Calculated properties

amorphous SiO2 with 4.1 F per nm², with adsorbed OH (coverage 0.69 per nm², intact) was studied in RPBE-D3//r2SCAN+rVV10 (remark: not checked against measurements; one small patch, and a learned potential made the glass; the surface is metastable, as it has a lower form), where its adsorption energy E_ads (negative = exothermic) equals -0.33 eV.
Within r2SCAN+rVV10//rev-vdW-DF2, Mo((CH3)3CN)2(N(CH3)2)2 adsorbed on Mo(110) precovered with 14.3 Si per nm² (1.75 nm² cell) (remark: the same calculation in rev-vdW-DF2 missed its lab check on clean surfaces; an adsorbed state may be short-lived) is found to have an E_ads (negative if bound) of -2.49 eV and a change in adsorption energy relative to the clean surface (positive = weaker binding) of 2.78 eV.
Within r2SCAN+rVV10//rev-vdW-DF2, O-precovered Ru(0001) (9.8 O per nm²) with adsorbed CO2 (1.02 nm² cell) (remark: the same calculation in rev-vdW-DF2 missed its lab check on clean surfaces) is found to have an E_ads (negative if bound) of -0.29 eV.
Within RPBE-D3//r2SCAN+rVV10, PhSH adsorbed on Si(100)-(2×1), with one H on each dimer atom (coverage 0.85 per nm², intact) (remark: not checked against measurements) is found to have an adsorption energy E_ads (negative = exothermic) of -0.40 eV.
SiH4 on clean monoclinic HfO2(001) (coverage 0.95 per nm², intact) was studied in ωB97M-V//r2SCAN+rVV10 (remark: not checked against measurements; the surface is metastable, as it has a lower form; at best metastable, as a reacted form is lower in r2SCAN+rVV10; a bond of the surface opens), where its adsorption energy E_ads (negative = exothermic) equals -1.51 eV.
Within optB88-vdW//rev-vdW-DF2, SiH4_ad on the Si termination of tetragonal MoSi2(112) already bearing O adatoms at an areal density of 12.1 nm⁻² (1.24 nm² cell) (remark: the same calculation in rev-vdW-DF2 missed its lab check on clean surfaces; the surface itself rearranges; the layer has a lower arrangement that the search missed; may include a further rebuilding of the surface) is found to have an E_ads (negative if bound) of -0.49 eV.
AlCl3 on hydroxylated α-Al2O3(0001) with 15.3 bridging OH per nm² (coverage 0.73 per nm², intact) was studied in ωB97M-V//r2SCAN+rVV10 (remark: not checked against measurements; counts from the monomer, though the vapour can be largely dimers), where its adsorption energy E_ads (negative = exothermic) equals -2.58 eV.
Within rev-vdW-DF2, HN(CH3)2 adsorbed on Si-terminated Mo5Si3(110) (remark: this method missed its lab check) is found to have an E_ads (negative if bound) of -1.10 eV and a reaction energy to form it from the gases CH4, NH3 and H2 of 0.79 eV.
Within rev-vdW-DF2//r2SCAN+rVV10, ZrCp(NMe2)3 adsorbed on 4H-SiC(0001), with one H on each top Si atom (coverage 1.02 per nm², intact) (remark: not checked against measurements) is found to have an adsorption energy E_ads (negative = exothermic) of -0.59 eV.